Calculated properties

| Formula | System | Method | Remark | Result |
|---|---|---|---|---|
| dissociation of adsorbed SiH into adsorbed H and Si on Ru(0001) with 11.8 preadsorbed O atoms per nm² | in-plane cell area 1.02 nm² | RPBE//rev-vdW-DF2 | the barrier may be too high, as the path starts above the reactants' lowest state | activation barrier relative to the adsorbed reactant 0.71 eV; transition-state energy relative to the separately adsorbed products 0.22 eV; difference in gas-referenced transition-state energy between the covered and clean surfaces (covered − clean) 1.62 eV |
| cyclo[CH2CHCHCHCHCH](ad) → C6H6(ad) + H(ad) on molybdenum (111) | - | RPBE//rev-vdW-DF2 | - | activation barrier relative to the adsorbed reactant 0.32 eV |